DFT results

HSE06 predicts that a silicon interstitial (Si$_\text{i}$) in beta-silicon nitride (charge +3, spin 1/2, about Cs symmetry) has an integrated spin density summed over all N sites of 0.42 electrons and an integrated spin density summed over all Si sites of 0.58 electrons. r2SCAN on HSE06 geometries predicts that a vacancy of O next to a vacancy of Si in Si2N2O (Cmc21) (charge -3, spin 1/2, about C1 symmetry) has an integrated spin density summed over all N sites of 0.27 electrons, an integrated spin density summed over all O sites of 0.02 electrons and an integrated spin density summed over all Si sites of 0.71 electrons.